Simulation summary

Formula & Symmetry & System & Functional & E$_g$ of the adopted band structure in HSE06 with spin-orbit interaction [eV] \\
\hline
CuZn$_2$AlS$_4$ & I$\bar{4}$ & temperature: 300, bands: hse06, carriers: holes, doping: 19 & r²SCAN's bands fitted to HSE06's (with spin-orbit coupling) & 3.04 \\
wurtzite zinc sulfide & P6$_3$mc & temperature: 300, bands: hse06, carriers: holes, doping: 19 & r²SCAN's bands fitted to HSE06's (with spin-orbit coupling) & 3.33 \\
lithium hexachloroniobate & R$\bar{3}$ & temperature: 300, bands: hse06, carriers: holes, doping: 19 & r²SCAN's bands fitted to HSE06's (with spin-orbit coupling) & 3.09 \\
Lu4C3 & I-43d & temperature: 600, bands: hse06, carriers: electrons, doping: 19 & r²SCAN's bands fitted to HSE06's (with spin-orbit coupling) & 1.26 \\
ZnAl$_2$As$_4$ & P2$_1$ & temperature: 300, bands: hse06, carriers: holes, doping: 19 & r²SCAN's bands fitted to HSE06's (with spin-orbit coupling) & 1.77 \\
bismuth sulfide & P6$_3$mc & temperature: 300, bands: hse06, carriers: electrons, doping: 19 & r²SCAN's bands fitted to HSE06's (with spin-orbit coupling) & 0.71 \\
LiRhSeS & P-3m1 & temperature: 300, bands: hse06, carriers: holes, doping: 19 & r²SCAN's bands fitted to HSE06's (with spin-orbit coupling) & 1.56 \\
TlScS$_2$ & R$\bar{3}$m & temperature: 600, bands: hse06, carriers: electrons, doping: 19 & r²SCAN's bands fitted to HSE06's (with spin-orbit coupling) & 1.16 \\
Na$_3$Sc$_7$S$_{12}$ & C2/m & temperature: 300, bands: hse06, carriers: holes, doping: 19 & r²SCAN's bands fitted to HSE06's (with spin-orbit coupling) & 2.29 \\
RbGaSbH & P3m1 & temperature: 300, bands: hse06, carriers: electrons, doping: 19 & r²SCAN's bands fitted to HSE06's (with spin-orbit coupling) & 1.14 \\
γ-triphosphorus pentanitride & - & - & r²SCAN's bands fitted to HSE06's (with spin-orbit coupling) & 4.14 \\
yttrium fluoroselenide & P$\bar{6}$m2 & temperature: 300, bands: hse06, carriers: holes, doping: 19 & r²SCAN's bands fitted to HSE06's (with spin-orbit coupling) & 2.16 \\